First-principles data

When Al5 Ti1 Zn2 (P$\bar{1}$) is calculated with PET-OMAD-S (machine-learned potential), the volume is 15.5 Å³ per atom.

We ran DFT-PBEsol on a (0001)-oriented V4 W1 surface (R$\bar{3}$m) (13.0 Å slab) and found that its work function is 3.92 eV.

When a (11$\bar{2}$0)-oriented Cu1 Ir1 Sr1 Zn1 surface (R3m) (8.6 Å slab) is calculated with DFT (r2SCAN), the work function is 3.53 eV.

We ran DFT (LDA) on Cr1 Mo1 Nb6 (I4/mmm) and found that its density of states within about 0.2 eV of the Fermi level is 1.049 states/eV per atom.